Calculated properties

| Formula | Space group | Case | Theory | Remark | Result | expt. |
|---|---|---|---|---|---|---|
| cubic double perovskite BYNO | - | uniaxial strain ∥ [111]: +1.5%, transverse dimensions constant | DFT (PBE) | - | static dielectric constant ε_0 98.2 | unstrained Ba2YNbO6 (Fm-3m): static permittivity 29 (ceramic, 300 K, at 4.9 GHz) |
| ScInO3 | R3c, No. 161 | biaxial ε_∥ = -1%, (10-10) plane | DFT (PBEsol) | without LO-TO splitting | highest-frequency Γ mode without LO–TO splitting 632 cm^-1 | - |
| MgGeN2 (magnesium germanium nitride) | R3m, No. 160 | - | BLYP | - | incompressibility 108 GPa | - |
| Al3V3N8 | P-6 | - | DFT (PBEsol) | doubtful: it includes the strain energy of another functional's geometry | ΔH_f -0.93 eV atom⁻¹ | - |
| Ca3SiSe | Imma | - | HSE06@PBE | - | calculated energy gap 1.03 eV | - |
| AgCrZrTe4 | P2/m, No. 10 | - | SevenNet-l3i5 (machine-learned potential) | - | isotropic shear modulus μ (Hill approximation) 10.90 GPa; polycrystalline Young's modulus (Hill) 29.46 GPa; VRH Poisson's ratio 0.351; aggregate compressional wave velocity V_P 2.738 km/s; polycrystalline shear wave velocity 1.311 km/s; Debye temperature from elastic constants 143.7 K | - |
| Na2ZnHgBr6 | P4/mmm, No. 123 | external pressure of 4.5 GPa | DFT (PBEsol) | - | lattice parameter a 5.140 Å; cell length c 10.29 Å; mass density 4.831 g cm⁻³; average nearest-neighbor distance 2.667 Å; mean Na-site bond distance (CN = 12) 3.652 Å | - |
| wurtzite aluminum arsenide | P6_3mc, No. 186 | biaxial ε_∥ = +2.4%, (10-10) plane | DFT (PBEsol) | - | calculated energy gap 1.33 eV | unstrained AlAs (phase not stated): band gap 2.22 eV (77 K, indirect) |
| Ga5AlSb6 | P3m1 | at 4.5 GPa | DFT (PBE) | - | V/N 27.7 A^3/atom | - |
| Ge2SSe | R-3m | - | DFT (PBEsol) | - | mass density 5.255 g cm⁻³; average nearest-neighbor distance 2.706 Å; lattice parameter a 3.857 Å; cell length c 18.86 Å; mean Ge-site bond distance (CN = 6) 2.726 Å | - |
| ordered Ge0.625Si0.375 | P3m1, No. 156 | -0.8% axial strain in the [11-20] direction | DFT (PBEsol) | - | average lateral strain 0.160 % | - |
| Ag3SCl | R3 | - | DFT (r2SCAN) | - | min. optical phonon freq. at Γ (imag. as negative) 48.04 cm^-1 | - |